DFT results

- Ag2Cu3In in P3m1, trigonal, zinc at the silver position (site 3 of 4), site fraction 1/16: HSE average DOS within approximately ±0.4 eV of the Fermi level 0.260 states/eV per atom
- AgCu4 in C2/m, monoclinic, (001) slab, 8.2 Å slab: GGA-PBEsol (remark: doubtful) average DOS within approximately ±0.2 eV of the Fermi level 0.362 states/eV per atom
- rhombohedral CoLa2MnO6, rhenium at the manganese position, site fraction 1/4: GGA-PBEsol (remark: doubtful) average DOS within approximately ±0.4 eV of the Fermi level 0.404 states/eV per atom, spin polarization near E_F -66.74 %, total spin magnetic moment of the cell 17.65 μB, largest on-site spin moment 2.632 μB
- YbGa2Al2 in I4/mmm, (100) surface, 8.3 Å film: GGA-PBEsol electron work function 4.21 eV
- Ga2Hf6Ru in P-62m, hexagonal, neutral vacant hafnium site (14-fold site), 27-atom supercell: HSE average DOS within approximately ±0.4 eV of the Fermi level 0.705 states/eV per atom
- Pb8Se3Te5 in P2/m: WC electron effective mass 0.13 mₑ
- LaMg2Pt2 in I4/mmm, tetragonal: r²SCAN average DOS within approximately ±0.2 eV of the Fermi level 0.422 states/eV per atom
- La2O7Si2 in P4_32_12, tetragonal: r2SCAN+D3(BJ)-ATM ε_∞ (isotropic average) 3.347, mean long-wavelength refractive index 1.829, extraordinary minus ordinary refractive index -0.041; vs experiment: La2O7Si2 (phase not stated): refractive index 1.762 (at 589 nm, greatest principal value)